DFT results

We ran AM05 on Mo2InC in R3m and found that its volume per atom is 14.2 Å³ per atom.

When LiSrAs in P-6m2 is calculated with GW (G0W0@PBEsol), the calculated lowest direct band-gap energy E_dir is 1.499 eV.

We ran SevenNet-l3i5 (machine-learned potential) on rhombohedral CsClF6 in R-3 (+1.6% (0001) biaxial strain) and found that its E_strained − E_unstrained is 0.507 meV per atom and its average in-plane stress (tensile positive) is 0.267 GPa.

When B5N3PAs in Imm2 is calculated with GFN1-xTB (tight binding), the average electron effective mass is 0.87 m₀.

We ran DFT-r2SCAN on tetragonal CaPb4S5 (calcium lead sulfide) in I4/m and found that its volume per atom is 26.0 Å³ per atom.

We ran MS-PBEl on tetragonal KTiF2Cl2 in P4/mmm and found that its density of states N(E) averaged over approximately EF ± 0.4 eV is 0.336 states/eV per atom, its spin polarization near the Fermi level is 99.92 % and its largest local magnetic moment (spin contribution) is 0.919 Bohr magnetons.

When Lu4S2TeSeH4 in C2/m is calculated with SCAN, the calculated band gap Eg is 2.19 eV.

We ran DFT-PBEsol on orthorhombic intermetallic Mo2RuAl in Immm and found that its volume per atom is 14.3 Å³ per atom.